α-quartz SiO$_{2}$(10$\bar{1}$0) with 7.6 vicinal silanols per 100 Å², etch step (*O)3Si(OH) + HF(g) + H2O(g) → (*O)3SiF + H2O(g) + H2O(g) (HF replacing OH, with H2O as the proton's relay), 1.31 nm² cell
functional: HSE06-D3(BJ)//r²SCAN+rVV10
remark: not checked against measurements
coadsorption energy E$_{coads}$ of both reactant molecules (negative = bound): -1.34 eV
energy of reaction for infinitely separated reactants and products: 0.06 eV
ΔE (separated reactants → adsorbed products): -1.32 eV
desorption energy E$_{des}$ of both gas-phase products: 1.38 eV

initial complex formed between Mo(CH$_{3}$O)$_{2}$Cl$_{3}$ and CH$_{3}$OH in the gas phase before protolytic cleavage to Mo(CH$_{3}$O)$_{3}$Cl$_{2}$ and HCl, doublet
functional: r²SCAN-D4//ωB97X-D3(BJ)
remark: not checked against measurements
H − H(separated reactants) at 298 K: -86.8 kJ/mol

Mo(NH)(PF$_{3}$)* dissociation to Mo(PF$_{3}$)* + NH* on β-Mo$_{2}$N(001) (Mo/N termination)
functional: harmonic transition-state theory on rev-vdW-DF2
remark: this method missed its lab check on barriers; close to its periodic image, so may depend on the cell's size; only an estimate, as no saddle converged
200 °C forward rate constant, log10(k/s⁻¹): 10.9
300 °C forward rate constant, log10(k/s⁻¹): 11.6
400 °C forward rate constant, log10(k/s⁻¹): 12.0
log10 k$_{b}$ (s⁻¹ per site, unit coverages) at 300 °C: 13.1

short-circuited Ru(0001)/Hf$_{0.5}$Zr$_{0.5}$O$_{2}$(111)/Ru(0001) capacitor with a polar Pca2_1 film, 6 cation planes thick, ordered alloy, hcp Ru strained to fit the film, abrupt single-domain model, polarization counted from cubic fluorite, with Ge in place of all the outermost cations at its top interface, polarized toward the top interface
functional: HSE06 band edges on the r²SCAN+rVV10 line-up
remark: this method missed its lab check; the film became distorted at an interface
φ$_{Bn}$ at the interface where P points from the electrode into the film: 2.25 eV
φ$_{Bn}$ at the interface where P points from the film into the electrode: 2.72 eV
Φ$_{p}$ (P pointing away from the interface): 3.48 eV
p-type Schottky barrier with polarisation pointing towards the interface: 3.01 eV

Ge (Fd-3m) with Be on 1.56% of the Ge sites (6.8×10²⁰ cm⁻³), periodic array of neutral dopants, at the undoped r2SCAN lattice, no spin-orbit coupling, conduction band edge taken at L
functional: r2SCAN meta-GGA
remark: not checked against measurements
hole–dopant coupling strength (RMS matrix element × cell volume, Δk = 0.55 Å⁻¹, 0.38 eV from the VBM): 62 eV Å³

aqueous conversion of [Zr(C6H5O3)(OH)(H2O)4]²⁺ (pentagonal bipyramidal, singlet, ligand bound by 1 carbonyl O and 1 phenolic O) to [Zr(C6H5O3)(OH)(H2O)5]²⁺ (dodecahedral, singlet, ligand bound by 1 carbonyl O and 1 phenolic O), balanced by liquid water; ligand, in any protonation state: maltolate
functional: LC-ωPBE-D3(BJ)/SMD//B3LYP-D4 with no outer waters
remark: not checked against measurements
ΔG° at 25 °C: 22.4 kJ/mol

amorphous In-Ga-Zn oxide (In:Ga:Zn = 2:3:1), Zn atom (neighbours O at 1.91, 1.97, 2.01 and 2.05 Å; nearest metal Ga at 2.85 Å; 1.71 Å from the defect) at an O vacancy (charge +2; the missing O was bonded to 1 In, 1 Ga and 1 Zn; nearest metals Zn at 1.7 Å, Ga at 1.9 Å, In at 2.3 Å, Ga at 3.5 Å and Ga at 3.8 Å)
functional: LAK on r²SCAN geometries
remark: such values missed their lab check; a learned potential made the glass
⁶⁷Zn quadrupolar coupling constant C_Q: -25.2 MHz
η$_{Q}$: 0.58

zinc-blende indium phosphide, interstitial P (P$_{\mathrm{i}}$), charge +3, atom: In with 4 P at 2.54 to 2.83 Å, 5.2 Å from the defect
functional: HSE06 ΔSCF on r²SCAN geometries
remark: such values missed their lab check, which had only other elements; one k-point can split like atoms by about 0.3 eV; less sure, as charge may have moved towards the hole
In 3d core-level shift (CLS) referenced to the ideal bulk crystal: 0.78 eV

OH/H-terminated Si(100)-(2×1) (one of each per dimer, all OH on the same side of the dimer row), band of the N-C stretch of CH2 bonded to C and N (mixed with the N-C stretch of CH3 bonded to N; the higher in wavenumber of 2 such; 2 modes per cell) at the reacting site after the step O-H* + Hf(NEtMe)4 → O-Hf(NEtMe)3* + HNEtMe, 1.2 nm² cell
functional: r²SCAN+rVV10
remark: the product may have lower forms
average bond length for the stretching mode: 1.464 angstrom
bond-parallel Cartesian force constant k$_{∥}$ between the two bonded atoms: 17.9 eV/Å²
proportion of the band due to the named motion: 37 %

CdF$_{2}$ (111), reaction Cd* + F* + HNMe2(g) → Cd(NMe2)* + HF(g) at a top Cd atom (originally bonded to 7 F), 1.50 nm² cell
functional: ωB97M-V//r²SCAN+rVV10
remark: not checked against measurements; a state may be metastable
reaction energy of the ligand's uptake: 1.04 eV

wurtzite-type Al$_{0.75}$Sc$_{0.25}$N with magnesium substituted on 8.33% and zirconium on 8.33% of the cation sites, stress-free, one quasi-random Al28Sc12Zr4Mg4N48 cell, uniform polarization reversal through the layered hexagonal structure
functional: DFT-LDA
remark: not checked against measurements
ΔE$_{sw}$ (switching barrier): 22.3 meV per formula unit
energy of the switched state relative to the initial state, with the dopant sites unchanged: 4.3 meV per formula unit
P$_{s}$ = ΔP/2 along the c axis: 99.3 μC cm⁻²

copper [Fm$\bar{3}$m, No. 225], ordered alloy with Ti on 1 of 16 Cu sites, neutral Cu15Ti cell of symmetry Im-3m, in tension along [110], other stresses relaxed
functional: r2SCAN meta-GGA
spacing of the Cu-Cu neighbours stretched most by the load at 0% strain in tension: 2.528 angstrom
spacing of the Cu-Cu neighbours stretched most by the load at 1% strain in tension: 2.557 angstrom
spacing of the Cu-Cu neighbours stretched most by the load at 2.5% strain in tension: 2.601 angstrom
spacing of the Cu-Cu neighbours stretched most by the load at 5% strain in tension: 2.678 angstrom
spacing of the Cu-Cu neighbours stretched most by the load at 6.2% strain in tension: 2.717 angstrom
spacing of the Cu-Cu neighbours stretched most by the load at 7.5% strain in tension: 2.754 angstrom